amorphous Al₂O₃ surface bearing 7.2 OH groups per nm², reaction CoCp(CO)2 → Co(C5H5)(CO)* + CO (CoCp(CO)2 = dicarbonyl(cyclopentadienyl)cobalt), surface cell area 1.11 nm²
functional: r2SCAN+rVV10
remark: one patch of a glass that a learned potential made; the slab has a lower form
Bader charge of the reacting O atom at the transition state: -1.38 e
Bader charge of the reacting Co atom at the transition state: 0.84 e
Bader charge of the reacting C atom at the transition state: 0.97 e

amorphous SiO₂ surface bearing 4.1 OH groups per nm², reaction [C4H11O2Si]* + Mo(CO)6 → [C4H11O2Si]Mo(CO)5* + CO at a full inhibitor layer of butyltrihydroxysilane (bound by Si(nBu)(OH)3 + H* → SiC4H11O2* + H2O; 2.8 per nm²), less one molecule per cell,, surface cell area 1.45 nm²
functional: r2SCAN+rVV10
remark: one patch of a glass that a learned potential made; the slab has a lower form
Bader charge of the reacting O atom at the transition state: -1.49 e
Bader charge of the reacting Mo atom at the transition state: 1.45 e
Bader charge of the reacting C atom at the transition state: 1.16 e

amorphous HfO₂ surface bearing 6.7 OH groups per nm², reaction O-H* + MoO2Cl2 → O-MoO2Cl* + HCl at a full inhibitor layer of (dimethylamino)trimethylsilane (bound by SiMe3(NMe2) + H* → SiC3H9* + C2H7N; 2.5 per nm²), surface cell area 1.19 nm²
functional: r2SCAN+rVV10
remark: an unconfirmed saddle; one patch of a glass that a learned potential made
Bader charge of the reacting O atom at the transition state: -1.18 e
Bader charge of the reacting H atom at the transition state: 0.35 e
Bader charge of the reacting Mo atom at the transition state: 2.63 e
Bader charge of the reacting Cl atom at the transition state: -0.36 e

amorphous TiO₂ surface bearing 4.1 OH groups per nm², reaction C4H9S* → C4H8 + S* + H* at a full inhibitor layer of butanethiol (bound by BuSH + OH* → C4H9S* + H2O; 2.7 per nm²), surface cell area 1.46 nm²
functional: r2SCAN+rVV10
remark: one patch of a glass that a learned potential made
Bader charge of the reacting O atom at the transition state: -1.15 e
Bader charge of the reacting S atom at the transition state: -0.86 e
Bader charge of the reacting H atom at the transition state: 0.41 e

amorphous Si₃N₄ with 4.3 NH₂ and 4.3 NH per 100 Å² of surface, reaction [C5HF6O2]* + Ru(tmm)(CO)3 → [C5HF6O2]Ru(tmm)(CO)2* + CO (Ru(tmm)(CO)3 = tricarbonyl(trimethylenemethane)ruthenium) at a full inhibitor layer of hexafluoroacetylacetone (enol) (bound by Hhfac + NH2* → C5HO2F6* + NH3; 1.7 per nm²), less one molecule per cell,, surface cell area 1.16 nm²
functional: r2SCAN+rVV10
remark: one patch of a glass that a learned potential made; the slab has a lower form
Bader charge of the reacting O atom at the transition state: -1.17 e
Bader charge of the reacting Ru atom at the transition state: 0.88 e
Bader charge of the reacting C atom at the transition state: 1.16 e

clean ruthenium (0001) surface, reaction [C5H6O2]H* + RuCpEt(CO)2 → [C5H6O2]Ru(C5H5)(CO)2* + C2H6 (RuCpEt(CO)2 = dicarbonyl(cyclopentadienyl)(ethyl)ruthenium) at a full inhibitor layer of acetylacetone (enol) (bound by Hacac → C5H7O2* + ½ H2; 2.5 per nm²), surface cell area 1.57 nm²
functional: r2SCAN+rVV10
Bader charge of the reacting O atom at the transition state: -1.15 e
Bader charge of the reacting H atom at the transition state: 0.41 e
Bader charge of the reacting Ru atom at the transition state: 0.87 e
Bader charge of the reacting C atom at the transition state: -0.34 e